Computed values

SCAN+rVV10 predicts that Hf2SnSSe5 (Cm) has an electron effective mass of 0.47 m_e.

r2SCAN meta-GGA predicts that YAgSSe (P2_1) has an electron effective mass of 0.43 m_e.

GLLB-SC gives ordered Cd0.8Zn0.2Se0.1S0.7Te0.2 (C2) an electron effective mass of 0.13 m_e.

rVV10 predicts that a 2D sheet of PtTeSe4 (P-1) (1 monolayer) (remark: doubtful) has an electron effective mass of 0.51 m_e.

r2SCAN meta-GGA predicts that ordered BaSi0.25Ge0.75N2 (P-4) has an electron effective mass of 0.97 m_e.

GLLB-SC gives SrMg5S6 (C2/m) (remark: doubtful) an electron effective mass of 0.56 m_e.

HSE06+D3 gives ordered AlTeBr0.5I0.5 (P1) an electron effective mass of 0.38 m_e.

HSE03 predicts that a sheet of SbAt3 (R-3) (1 layer) has an electron effective mass of 0.24 m_e.

DFT (PBEsol) gives Sr3Nb2O8 (R-3m) an electron effective mass of 0.43 m_e.

rVV10 predicts that a 2D sheet of MnPd2O6 (P-31m) (1 monolayer) has an electron effective mass of 1.09 m_e.

MS2 gives ZrS2 (R-3m) an electron effective mass of 0.61 m_e.

r2SCAN+D3(BJ) gives ordered Sb2S0.5Se0.5Te2 (Cm) an electron effective mass of 0.14 m_e.